Simulation summary

ordered ZrTa0.5Nb0.5O4F [P2], biaxial ε_∥ = +2.25%, (001) plane
functional: HSE06
longest distance from Zr to its first shell of neighbours: 2.372 Å
strain normal to the (001) plane: -1.599 %

Zr4RuCu [Cmmm], +0.5% biaxial strain in the (100) plane
functional: r2SCAN
longest distance from Zr to its first shell of neighbours: 3.305 Å
strain normal to the (100) plane: -0.490 %

Ba2LaZrO6 [C2/m], at 12 GPa
functional: r2SCAN
longest distance from Zr to its first shell of neighbours: 2.060 Å
change in volume: -8.765 %

potassium zirconium fluoride KZrF5 [Immm], biaxial ε_∥ = -1.5%, (001) plane
functional: r2SCAN
longest distance from Zr to its first shell of neighbours: 2.063 Å
strain normal to the (001) plane: 0.107 %

intermetallic HfZrCoNi [Amm2]
functional: r2SCAN
longest distance from Zr to its first shell of neighbours: 2.716 Å

Li2Ba2ZrS5 [C2/m], +0.5% biaxial strain in the (001) plane
functional: r2SCAN
longest distance from Zr to its first shell of neighbours: 2.670 Å
strain normal to the (001) plane: -0.470 %

LT-ZrMo2O8, uniaxial strain ε = +1% along [010]
functional: r2SCAN
longest distance from Zr to its first shell of neighbours: 2.114 Å
mean transverse strain: -0.263 %

Rb2ZrClI3Br2 [Cm], uniaxial strain ε = +3% along [001]
functional: r2SCAN
longest distance from Zr to its first shell of neighbours: 2.897 Å
mean transverse strain: -0.729 %